Simulation summary

1. RuRh$_2$In$_3$ in P4/mmm: GGA-PBEsol computed band gap 0.00 eV
2. K$_2$TeF$_2$Cl$_4$ in I4/mmm: SevenNet-l3i5 (machine-learned potential) (remark: without LO-TO splitting) top optical phonon 440 cm-1
3. Co$_3$Pt$_5$ in P4/mmm: PBEsol+SOC net moment 0.90 μB/atom
4. HfZrW$_2$Si$_2$ in Amm2: r²SCAN energy of formation -0.10 eV/atom